Task: estimate the RPBE on rescaled r2SCAN geometries result for Cl bound to the Ta vacancy in hexagonal tantalum mononitride [P6̄m2] (Cl with 6 N and 7 Ta neighbors, incl. vacancy formation, μ_Cl from HCl with H₂ released, μ_Ta from pure Ta) (remark: not checked against measurements).
Answer: solution energy E_sol excluding zero-point energy 7.65 eV and dissolution energy with r2SCAN zero-point correction 7.66 eV

Q: What does r2SCAN-D4/SMD//B3LYP-D4 with 12 explicit outer waters give for the ionization of [Au(HSO₄)(H₂O)] in water to its conjugate base [Au(SO₄)(H₂O)]⁻ and H⁺ (ligand, in any protonation state: sulfate) (remark: the same calculation in ωB97M-V/SMD missed its lab check; the method's mean absolute error on like measurements is 2.6 log units; a species often fell apart among outer waters)?
A: The pKa value at 25 °C is -3.7.

Task: estimate the LAK + Landauer transport result for F impurity at the hcp Ru (101̄3)[12̄10] symmetric tilt GB (dopant on Ru site, 4.5 dopant atoms/nm²) (remark: the same calculation in r2SCAN missed its lab check on pure metals' clean boundaries; may not be converged).
Answer: excess specific resistance relative to the clean boundary 0.343 fΩ m², resistance-area product 0.661 fΩ m², ⟨R⟩, average electron reflection probability 53.9 % and Landauer–Büttiker conductance per unit area 0.8153 ×10¹⁵ S/m²

Q: What does r2SCAN+rVV10 give for magnesium and zirconium co-doped AlN, hexagonal BN-like polymorph with planarity enforced, 8.33% and 8.33% of cation sites respectively (wz (0001) in-plane lattice, ε_∥ = -3%, 1 SQS, Al₄₀Mg₄Zr₄N₄₈) (remark: not checked against measurements)?
A: The relative energy with respect to the wurtzite film is 556.8 meV per formula unit.

Q: What does HSE06 ΔSCF on r2SCAN+rVV10 geometries give for an O atom (bonded to C, and to Si of the surface) of intact adsorbed hexafluoroacetylacetone (enol) on a-Si₂N₂O carrying 1.7 NH₂, 3.4 OH and 3.4 NH groups per square nanometre (coverage 0.85 × 10¹⁴ cm⁻²) (remark: its lab check passed, but had no case like this; one small patch, and a learned potential made the glass; the surface is metastable, as it has a lower form; at best metastable, as a reacted form is lower)?
A: The O 1s binding energy (referenced to the vacuum level of the adsorbate-free surface, calibrated to one measured line) is 537.24 eV and the O 1s core-level shift with respect to the substrate line is 0.92 eV.

Task: estimate the HISS result for the O self-interstitial (Oᵢ) in m-zirconium dioxide (N↑ − N↓ equivalent to 0 μB at q = 0 and 1 μB at q = -1) (remark: a lower electronic state was found; one charge is never the lowest (negative U); the host also self-traps holes; such values missed their lab check).
Answer: E_em for hole capture at q = -1 (vertical, if radiative) 0.10 eV

Q: What does B3LYP-D4/C-PCM give for TS2 for H₃O⁺-promoted hydrolytic cleavage of the Si–O bond of SiH(GeH₃)₂–OH, a cluster model of SiGe, in water (3 further explicit waters, etchant at 1 mol/L, associative path; at this point: Si-O breaks and H transfer)?
A: The Si–O_LG distance (LG: leaving group) is 2.378 Å and the unsigned wavenumber of the imaginary mode is 487 1/cm.

Task: estimate the RPBE result for hexagonal silicon carbide [P6₃mc] (WZ, (0001)[11̄00] shear loading, other σ_ij = 0).
Answer: τ_true(γ = 21%) 26.5 GPa, τ_true(γ = 24.5%) 29.1 GPa, τ_true(γ = 28%) 31.2 GPa, τ_true(γ = 31.5%) 32.2 GPa, τ_true(γ = 33.2%) 32.2 GPa and τ_true(γ = 35%) 29.7 GPa

Q: What does r2SCAN ΔSCF give for an O atom (neighbours Ga at 1.78 Å (which has 4 O), Ga at 1.82 Å (4 O); 2.41 Å from the defect) at interstitial H (charge -1; as H on metal; nearest metals Ga at 1.6 Å, Ga at 1.8 Å, Ga at 2.8 Å, Ga at 2.9 Å and Ga at 3.0 Å) in amorphous Ga₂O₃ (remark: not checked against measurements; a learned potential made the glass; usually not the lowest form at this charge; without the cell's charged background, about 0.2 eV higher per unit of positive charge)?
A: The O 1s BE shift vs. mean O BE of the defect-free film is -1.08 eV.

Task: estimate the DD-PBE0 on HSE06 geometries result for Al on Hf's site next to interstitial H in HfO2 [Pca21] (charge -1, spin 1/2, about C1 symmetry, nucleus: Hf with 7 O at 2.05 to 2.44 Å, with the most spin) (remark: hardly checked against measurements for such a metal; this charge is never the stable one; the electron may be partly the host's own; the orbital term is left out, and may be large; the isotropic part lacks core polarization).
Answer: A_iso(¹⁷⁷Hf) -2.11 MHz and axial part (A∥ − A_iso)/2 of the ¹⁷⁷Hf hyperfine tensor 6.57 MHz

Q: What does r2SCAN on HSE06 geometries give for Bi at the Al position in sapphire (Al₂O₃) (charge -1, spin 1/2, about C3 symmetry, nucleus: O with 4 Al at 1.88 to 2.00 Å, 2.95 Å from the atom with the most spin, mean of 3 alike) (remark: in a test radical the isotropic part was over 25% off the all-electron value)?
A: The Fermi contact hyperfine coupling a_iso of ¹⁷O is -58.3 MHz and the anisotropic part b of the ¹⁷O hyperfine interaction (A∥ = a_iso + 2b) is -5.64 MHz.

Task: estimate the r²SCAN result for C migration by the interstitial mechanism in ZrB2 [P6/mmm] (on the way C takes a site of B and pushes that atom out, at the highest saddle for diffusion within the (001) plane, C next to 2 B, host B displaced off the lattice sites).
Answer: net Bader charge of carbon -2.49 e and Bader atomic volume of carbon 11.2 Å3